First-principles data

AcAl2 (Fd-3m, #227), (331) surface / r²SCAN / γ_surf: 0.9 J/m^2
La4Be2Al2O11 (C2, #5), (110) surface / r²SCAN / γ_surf: 1.2 J/m^2